Simulation summary

formula; space group; system; functional; remark; result
Bi2SnZn; Pmmn; -1% uniaxial strain along [001]; DFT (r2SCAN); -; "DOS within ~0.2 eV of E_F 0.446 states/eV per atom; ΔE vs. the undeformed cell 0.408 meV per atom; uniaxial stress (tension positive) -0.463 GPa"
Bi2NiCoCe; P4/nmm; -; DFT (r2SCAN); doubtful; "DOS within ~0.2 eV of E_F 1.004 states/eV per atom; spin polarization around the Fermi energy 50.76 %; maximum atom-resolved spin moment 0.966 μ_B"
rock-salt YTe; Fm-3m; -; DFT (r2SCAN); -; "DOS within ~0.2 eV of E_F 0.572 states/eV per atom; average electron speed at the Fermi level 7.987 10⁵ m/s"
SnHgPb2S4; Pmm2; -; DFT (LDA); -; DOS within ~0.2 eV of E_F 0.123 states/eV per atom
Os2PuGe2; I4/mmm; -; hybrid DFT (HSE06); -; "DOS within ~0.2 eV of E_F 0.407 states/eV per atom; spin polarization around the Fermi energy 0.02 %; maximum atom-resolved spin moment 4.984 μ_B"
fcc iridium; Fm-3m; +3% biaxial strain in the (110) plane; hybrid DFT (HSE06); -; "DOS within ~0.2 eV of E_F 0.704 states/eV per atom; average electron speed at the Fermi level 9.745 10⁵ m/s"
Hf3GeO; Cmcm; -1.2% uniaxial strain along [100]; optB88-vdW; doubtful: the k-mesh, or the interpolation on it, may be too coarse; DOS within ~0.2 eV of E_F 0.301 states/eV per atom
Cu2AgPt; P2/m; -; DFT (r2SCAN); -; "DOS within ~0.2 eV of E_F 0.312 states/eV per atom; average electron speed at the Fermi level 7.920 10⁵ m/s"
PtAgF4; C2/m; -; AM05; -; DOS within ~0.2 eV of E_F 0.849 states/eV per atom
Co3Ni3Ge2Si2; Cm; -; DFT (r2SCAN); -; DOS within ~0.2 eV of E_F 0.734 states/eV per atom
Pd3Fe2Mn2; Imm2; -; DFT (PBEsol); doubtful; "DOS within ~0.2 eV of E_F 0.950 states/eV per atom; spin polarization around the Fermi energy 7.93 %; maximum atom-resolved spin moment 2.516 μ_B"
MoNb5; Cmmm; -; DFT (PBEsol); -; DOS within ~0.2 eV of E_F 1.235 states/eV per atom